First-principles data

SOGGA predicts that NbHfPb2Se6 in P4/mmm has a density of states within about 0.2 eV of the Fermi level of 0.464 states/eV per atom.

WC gives Ru5Co3PtNi in P4mm a density of states within about 0.2 eV of the Fermi level of 1.287 states/eV per atom, a spin polarisation near the Fermi level of -4.49 % and a largest spin moment on one atom of 0.800 μB.

DFT (PBEsol) predicts that AlIn2P3 in I4/mmm has a density of states within about 0.2 eV of the Fermi level of 0.454 states/eV per atom.

vdW-DF-cx predicts that PtSrGe3 in I4mm has a density of states within about 0.2 eV of the Fermi level of 0.330 states/eV per atom.

DFT (PBEsol) predicts that GaB4P5 in R3m (-0.5% biaxial strain in the (0001) plane) has a density of states within about 0.2 eV of the Fermi level of 0.112 states/eV per atom, an energy relative to the unstrained cell of 0.609 meV/atom and a mean in-plane stress, positive in tension of -1.581 GPa.

optB88-vdW gives VKHFBr2 in Pmmm a density of states within about 0.2 eV of the Fermi level of 0.500 states/eV per atom, a spin polarisation near the Fermi level of 100 % and a largest spin moment on one atom of 1.890 μB.

r²SCAN+D3(BJ) predicts that PbO2 in Fm-3m has a density of states within about 0.2 eV of the Fermi level of 0.246 states/eV per atom and a mean Fermi velocity of 2.137 10⁵ m/s.

HSE06 hybrid DFT predicts that Cu2Fe3Ir3 in Cmmm has a density of states within about 0.2 eV of the Fermi level of 0.352 states/eV per atom, a spin polarisation near the Fermi level of -24.32 % and a largest spin moment on one atom of 3.561 μB.

r2SCAN meta-GGA gives iron monoboride in Pnma (spin-restricted) a density of states within about 0.2 eV of the Fermi level of 0.877 states/eV per atom.

HSE06 hybrid DFT predicts that Sn2IrRhBa in P4/nmm (remark: doubtful: the k-mesh, or the interpolation on it, may be too coarse) has a density of states within about 0.2 eV of the Fermi level of 0.490 states/eV per atom.

r2SCAN meta-GGA gives TcLi2F6 in P-3m1 (remark: doubtful: the average over energy may be far from the value at the Fermi level itself, and can even change the other way) a density of states within about 0.2 eV of the Fermi level of 1.758 states/eV per atom.

r2SCAN meta-GGA predicts that Au5Hf in Cmmm has a density of states within about 0.2 eV of the Fermi level of 0.409 states/eV per atom.

DFT (PBEsol) gives TiPtIn in P63/mmc a density of states within about 0.2 eV of the Fermi level of 0.667 states/eV per atom.

r2SCAN meta-GGA gives Ir5Ni in Cmmm a density of states within about 0.2 eV of the Fermi level of 1.205 states/eV per atom.

PBEsol+U gives Pt3TcO6 in Cmmm a density of states within about 0.2 eV of the Fermi level of 0.421 states/eV per atom.

AM05 predicts that NbBi2SrO6 in R3 has a density of states within about 0.2 eV of the Fermi level of 0.259 states/eV per atom.

DFT (PBEsol) gives RuLaC2 in Cmcm (+3% [001]/[100] shear strain) a density of states within about 0.2 eV of the Fermi level of 0.557 states/eV per atom, an energy relative to the unstrained cell of 5.124 meV/atom and a shear stress of 3.947 GPa.

r2SCAN meta-GGA predicts that Ru5Rh in Cmmm has a density of states within about 0.2 eV of the Fermi level of 1.009 states/eV per atom, a shear modulus (Hill average) of 205.9 GPa, a Young's modulus (Hill average) of 510.0 GPa, a Poisson's ratio (Hill average) of 0.238, a longitudinal speed of sound in a polycrystal of 6.951 km/s and a transverse speed of sound in a polycrystal of 4.074 km/s.

PBEsol+SOC predicts that CoCr3 in Pm-3n has a density of states within about 0.2 eV of the Fermi level of 1.454 states/eV per atom, a largest spin moment on one atom of 0.677 μB and a largest orbital moment on one atom, in size of 0.035 μB.

r2SCAN meta-GGA gives Pd6Se in R-3m (+2% strain along [1-100], no Poisson relaxation) (remark: doubtful: the average over energy may be far from the value at the Fermi level itself, and can even change the other way) a density of states within about 0.2 eV of the Fermi level of 0.805 states/eV per atom.

MGGAC predicts that NiCuRb2Cl6 in P-3m1 (ε_biax = +1% in the (0001) plane) (remark: doubtful: the average over energy may be far from the value at the Fermi level itself, and can even change the other way) has a density of states within about 0.2 eV of the Fermi level of 0.500 states/eV per atom.

vdW-DF2 predicts that Sn2CdSe3 in I4/mmm has a density of states within about 0.2 eV of the Fermi level of 0.084 states/eV per atom.

r²SCAN+D3(BJ) predicts that Mo2NbS3Te2Se in Cm has a density of states within about 0.2 eV of the Fermi level of 0.313 states/eV per atom.

r²SCAN+rVV10 gives TaNiSi2 in Cmcm (on the lattice of ZrNiSi2) a density of states within about 0.2 eV of the Fermi level of 0.430 states/eV per atom.

WC gives W2Nb2CN2 in Imm2 (at the lattice parameters of Nb2Cr2CN2) a density of states within about 0.2 eV of the Fermi level of 0.344 states/eV per atom.

AM05 gives Au2LaSbAs in P4/nmm a density of states within about 0.2 eV of the Fermi level of 0.349 states/eV per atom.

OFR2 gives CaLa2Ag6 in P6/mmm a density of states within about 0.2 eV of the Fermi level of 0.754 states/eV per atom.

GAM gives MoW5Ta in Fmm2 (ε_biax = -4.5% in the (001) plane) a density of states within about 0.2 eV of the Fermi level of 0.408 states/eV per atom.

rev-vdW-DF2 predicts that LuFe2O4 in R-3m has a density of states within about 0.2 eV of the Fermi level of 0.522 states/eV per atom, a spin polarisation near the Fermi level of -90.29 % and a largest spin moment on one atom of 3.806 μB.

r²SCAN-L gives InAg4Sc5 in P4/mmm a density of states within about 0.2 eV of the Fermi level of 0.824 states/eV per atom.

r2SCAN meta-GGA predicts that Li5ZrSc4 in P4/mmm has a density of states within about 0.2 eV of the Fermi level of 1.185 states/eV per atom, a shear modulus (Hill average) of 20.66 GPa, a Young's modulus (Hill average) of 52.95 GPa, an elastic constant C11 of 57.27 GPa, an elastic constant C12 of 32.02 GPa and an elastic constant C13 of 32.78 GPa.

HISS gives Hg2ZnS3 in P-3m1 a density of states within about 0.2 eV of the Fermi level of 0.152 states/eV per atom.